DFT results

MnBa$_{2}$SbO$_{6}$ (space group No. 225) by GGA-PBE → energy of formation -2.12 eV per atom
BeNi$_{6}$V (space group No. 123) by r²SCAN → energy of formation -0.21 eV per atom
lithium fluoride (space group No. 194) by r²SCAN → energy of formation -3.13 eV per atom [lab value: LiF (rock-salt, Fm-3m): formation enthalpy -146.3 kcal/mol]
RuLiO$_{3}$ (space group No. 182) by r²SCAN → energy of formation -1.44 eV per atom
monoclinic rubidium molybdate by GGA-PBE → energy of formation -2.13 eV per atom [lab value: formation enthalpy -1493.7 kJ/mol, or -2.2116 eV/atom]
MnS4 (space group P1) by GGA-PBE → energy of formation -0.34 eV per atom
Li2CrReO6 (space group R3) by r²SCAN+U → energy of formation -2.14 eV per atom
lithium orthothiophosphate (space group No. 62) by r²SCAN → energy of formation -1.06 eV per atom
K$_{2}$PH$_{2}$ (space group No. 44) by r²SCAN → energy of formation -0.34 eV per atom
U4FeSi3 (space group Cm) by r²SCAN → energy of formation -0.25 eV per atom
MnNiK$_{2}$F$_{6}$ (space group No. 139) by r²SCAN+U → energy of formation -2.86 eV per atom
Hf$_{2}$Br$_{6}$Cl (space group No. 5) by r²SCAN+rVV10 → energy of formation -1.60 eV per atom
La$_{6}$N$_{2}$TeI$_{2}$ (space group No. 12) by r²SCAN+rVV10 → energy of formation -1.37 eV per atom
scheelite zirconium germanate by GGA-PBE → energy of formation -2.51 eV per atom
yttrium sesquitelluride (space group No. 63), spin-unpolarized by r²SCAN+rVV10 → energy of formation -1.63 eV per atom
Zr$_{2}$Sc$_{2}$O$_{7}$ (space group No. 8) by r²SCAN → energy of formation -3.75 eV per atom